Calculated properties

Formula	Space group	Case	Functional	Remark	Result
ZrTiPd6	P63/mmc	-	EAM (force field)	-	c44 26.78 GPa; highest Γ-point phonon frequency of the simulation cell 233.3 cm⁻¹; formation energy referenced to the P63/mmc phases of TiPd3 and ZrPd3 -7.393 meV/atom; Poisson's ratio (Voigt–Reuss–Hill average) 0.401; longitudinal acoustic velocity (polycrystalline average) 4.406 km s⁻¹; S-wave velocity of the polycrystalline material 1.793 km s⁻¹
CoLaC2	P4_1	Rh_Co center, dopant: Rh, 25%	r2SCAN+rVV10	-	calculated energy separation between the highest filled and lowest empty states 0.000 eV
Ge2Bi2S2Te3	R3m	neutral Te vacancy (next to 3 Ge), 36-atom cell, from the pure elements	HSE06	doubtful: it includes the strain energy of another functional's geometry	E_form 2.45 eV
Mo2Ta8NbTi	P-1	-	OFR2	doubtful: it includes the strain energy of another functional's geometry	formation energy referenced to the C2/m phases of NbTa4Mo and TiTa4Mo 1.335 meV/atom
Pt3Se4	R-3m	Cl substituting for Se (site 2 of 2), 1 in 16	rVV10	-	substitution energy -0.10 eV
orthorhombic KCNS	-	(010) surface, 6.6 Å thin film	HSE06@PBE	-	valence band maximum below the vacuum level 6.88 eV
Pd18W2MgLi3	I4mm	-	HSE06	-	density of states within about 0.4 eV of the Fermi energy 0.503 states/eV per atom; formation energy referenced to the P4/mmm phases of Mg2WPd9 and Li2WPd9 3.264 meV/atom
Ni6Pt3FeMn2	P4/mmm	Ge_Ni center (next to 4 Mn, 4 Ni and 4 Pt), sublattice concentration 1/24	PBEsol	-	density of states within about 0.4 eV of the Fermi energy 0.856 states/eV per atom; spin polarization ratio near the Fermi energy -8.45 %; largest local magnetic moment (spin contribution) 3.402 Bohr magnetons
ordered Sc3Al0.5Ga0.5O	Fmmm	-	HSE06	-	density of states within about 0.4 eV of the Fermi energy 0.401 states/eV per atom; highest Γ-point phonon frequency of the simulation cell 528.0 cm⁻¹; formation energy referenced to the Pmmm phases of Sc3GaO and Sc3AlO 1.686 meV/atom
Zn10Au3PdMg2	Cm	-	r2SCAN	-	density 9.140 g cm⁻³; ⟨dNN⟩ 2.626 angstrom; a-axis lattice constant 10.31 angstrom; cell length b 8.467 angstrom; lattice parameter c 6.100 angstrom; conventional unit-cell parameter β 107.3 deg
ordered BaPb3Se2.5S1.5	I4/mmm	-	r2SCAN	-	E_f -1.08 eV per atom
Fe6SiGe2	P-62m	(10-10) surface, 11.2 Å thin film	r2SCAN	-	magnetic moment per atom 1.58 Bohr magnetons per atom
α-Sn	Fd-3m	Nb substituting for Sn, 6.25% Nb	r2SCAN	-	density of states within about 0.4 eV of the Fermi energy 0.367 states/eV per atom
Zn2MnN3	Cmc2_1	(110) surface, 9.4 Å thin film	r2SCAN	not the ground state	magnetic moment per atom 0.33 Bohr magnetons per atom
GaMg2	P-62m	Ca_Mg center (13-fold site), sublattice concentration 1/18	HSE06	-	substitution energy -0.58 eV
Ni2PtRu	I-4m2	(100) surface, 5.4 Å thin film	HISS	-	density of states within about 0.2 eV of the Fermi energy 0.658 states/eV per atom